Computed values

Task: estimate the transition-state theory on optB88-vdW//r²SCAN+rVV10 result for the reaction O-H* + Si2Cl6 → O-Si(SiCl3)Cl2* + HCl on methylated amorphous SiO2 (a model of SiOCH), with 2.8 Si-CH3 and 1.4 OH per nm² (1.45 nm² cell, gas at 10 Pa) (remark: r2SCAN+rVV10 missed its lab check on sticking probabilities; one patch of a glass that a learned potential made; the slab may have a lower form).
Answer: log10 of the site-normalized net reaction rate in s⁻¹ at 150 °C, with competing channels neglected -4.0, log10 of the site-normalized net reaction rate in s⁻¹ at 250 °C, with competing channels neglected -3.6, log10 of the site-normalized net reaction rate in s⁻¹ at 350 °C, with competing channels neglected -3.4 and log10 of the site-normalized net reaction rate in s⁻¹ at 450 °C, with competing channels neglected -3.1

Task: estimate the transition-state theory on ωB97M-V//r²SCAN+rVV10 result for the reaction Mo(CO)6 → Mo(CO)5* + CO at a full inhibitor layer of acetylacetone (enol) (bound by Hacac + NH2* → C5H7O2* + NH3; 3.4 per nm²) on NH₂/NH-terminated amorphous Si₃N₄ (4.3 NH₂/nm², 4.3 NH/nm²) (supercell area 1.16 nm², p_gas = 10 Pa) (remark: not checked against measurements; from a constrained structure, not a true saddle; its edge-sharing tetrahedra may be unusually reactive; one patch of a glass that a learned potential made; the final products' energy is unknown; the slab has a lower form; with estimated vibrations).
Answer: log10 of the site-normalized net reaction rate in s⁻¹ at 150 °C, with competing channels neglected -66.5, log10 of the site-normalized net reaction rate in s⁻¹ at 250 °C, with competing channels neglected -53.9 and log10 of the site-normalized net reaction rate in s⁻¹ at 350 °C, with competing channels neglected -45.3

Q: What does transition-state theory on r²SCAN+rVV10 give for the reaction Ru(chd)(CO)3 → C9H7O3Ru* + H* (by C-H scission; Ru(chd)(CO)3 = tricarbonyl(1,3-cyclohexadiene)ruthenium) at a full inhibitor layer of butanal (bound by butanal → C4H7O* + ½ H2; 3.8 per nm²) on clean Ru(0001) surface (supercell area 1.57 nm², p_gas = 10 Pa) (remark: not checked against measurements; a product has no bond to the surface, and might desorb; assumes that the H is carried off; the inhibitors move aside, over an unknown barrier; with estimated vibrations)?
A: The log10 of the site-normalized net reaction rate in s⁻¹ at 150 °C, with competing channels neglected is -9.6, the log10 of the site-normalized net reaction rate in s⁻¹ at 250 °C, with competing channels neglected is -8.6 and the log10 of the site-normalized net reaction rate in s⁻¹ at 350 °C, with competing channels neglected is -7.8.